r2SCAN gives RaTiF6 (R-3m) an electron effective mass of 5.24 electron masses.
PET-OMAD-S (machine-learned potential) gives ZrTa3Si2C6 (P3m1) a volume of 13 Å³ per atom.
HSE06 predicts that NbMoWPt2Si6 (P1) (remark: doubtful: the average over energy may be far from the value at the Fermi level itself, and can even change the other way) has a density of states within about 0.4 eV of the Fermi level of 0.351 states/eV per atom.
optB86b-vdW predicts that C20H20F6O4PS12 (P-1) (under 6 GPa) has a calculated band gap of 0.0 eV.